Simulation summary

Task: estimate the optB88-vdW//rev-vdW-DF2 result for the reaction MoO2Cl2* + Si* → MoO2Cl* + SiCl* on Mo(321) precovered with 5.4 Si per nm² (1.11 nm² cell) (remark: the same calculation in rev-vdW-DF2 missed its lab check on clean surfaces' barriers; it may split as it lands; the barrier may be too low, as DFT didn't follow the whole path).
Answer: activation barrier from the separately adsorbed reactants 0.94 eV

Q: What does r²SCAN on HSE06 geometries give for C on O's site next to Sn on Hf's site in monoclinic HfO2 in P21/c (charge -1, spin 1/2, on the O site with 4 Hf at a mean 2.20 Å, about C1 symmetry, nucleus: O with 3 Hf at 2.08 to 2.14 Å, 2.68 Å from the atom with the most spin) (remark: this charge is never the stable one)?
A: The quadrupole coupling eQVzz/h of ¹⁷O is 1.50 MHz and the net spin on the atom (in its Voronoi cell) is 0.047 electrons.

Q: What does r²SCAN give for an O atom (bonded to 2 In and 2 Zn; 3.09 Å from the defect) at an O vacancy (charge +2; the missing O was bonded to 4 Zn; nearest metals Zn at 2.5 Å, Zn at 2.6 Å, Zn at 2.6 Å, Zn at 2.9 Å and Zn at 3.0 Å) in amorphous phase of In-Ga-Zn-O with 5:1:6 cation stoichiometry (remark: not checked against measurements; a learned potential made the glass; without the cell's charged background, about 0.2 eV higher per unit of positive charge; with the core hole its sign may differ)?
A: The initial-state O 1s binding-energy shift (relative to its element's mean in the defect-free film) is 0.28 eV and the initial-state O 1s binding-energy shift (relative to the same atom without the defect) is 0.20 eV.

Task: estimate the r²SCAN on PBEsol geometries result for randomly placed In atoms on Al sites in CuAl2 in I4/mcm (24.8 per 100 lattice sites, or 37% of the Al sites).
Answer: density of states at the Fermi level 0.30 states/(eV atom)

Q: What does HSE06 give for the Ca_Zr-Si_Zr associate in monoclinic zirconium dioxide (charge -1, spin 1/2, about C1 symmetry, nucleus: Zr with 7 O at 2.03 to 2.24 Å, 2.22 Å from the atom with the most spin) (remark: this charge is never the stable one; the isotropic part lacks core polarization)?
A: The axial ⁹¹Zr hyperfine coupling b (A∥ = a + 2b) is 0.42 MHz.

Q: What does r²SCAN give for substitutional Mn at the Σ5(210)[001] symmetric tilt grain boundary in fcc Cu (one Mn atom per 0.14 nm² of boundary, pulled along its normal at 0 K with the lateral lattice held, 30-site bicrystal 3.6 Å across at its narrowest with boundaries 12 Å apart, strain counted from the clean bicrystal's length, tension positive)?
A: The normal stress (at 18% strain) is 17.9 GPa and the normal stress (at 19.5% strain) is 18.2 GPa.

Task: estimate the HSE06 result for the Mg_Si-Cu_i associate in α-quartz silicon dioxide (in its lowest form at each charge) (remark: not checked against measurements).
Answer: lowest principal value of the elastic dipole (positive if it expands the crystal) (charge -1, Fermi level at the valence band top) 2.6 eV, middle principal value of the elastic dipole (positive if it expands the crystal) (charge -1, Fermi level at the valence band top) 3.2 eV and highest principal value of the elastic dipole (positive if it expands the crystal) (charge -1, Fermi level at the valence band top) 11.9 eV

Q: What does r²SCAN with HSE06 band edges + a polaron self-interaction correction give for an Er_Si center in hafnon (hafnium orthosilicate) (remark: such peaks were too low in GaN; this method missed its lab check on levels)?
A: The emission peak if radiative (electron capture at charge 0) is 3.65 eV.